| Crystal | Symmetry | Method | Elastic stiffness c13 [GPa] | Elastic stiffness c33 [GPa] | Elastic stiffness c44 [GPa] | VRH Poisson's ratio | Polycrystalline longitudinal sound velocity [km s⁻¹] | Transverse wave speed cT in a polycrystalline solid [km s⁻¹] |
|---|---|---|---|---|---|---|---|---|
| trigonal SrSnTeO₆ | P312 | DFT-PBEsol | 51.83 | 99.60 | 40.27 | 0.293 | 5.357 | 2.897 |
| trigonal Ba₂PbTe₃ | P-3m1 | DFT (r2SCAN) | 26.48 | 50.85 | 28.65 | 0.265 | 3.186 | 1.802 |